Within PBE0-D3(BJ)//ωB97X-D3(BJ), the I-loss channel forming GaBr2⁻ in DEA to gaseous GaBr2I (remark: not checked against measurements) is found to have a thermochemical threshold energy at 0 K of -0.20 eV.

dissociative ionization of gas-phase HONO by electron impact to give N(OH)⁺ + O + 2e⁻ (parent molecule: nitrous acid) was studied in r2SCAN-D4//ωB97X-D3(BJ), where its thermochemical threshold energy at 0 K equals 15.35 eV.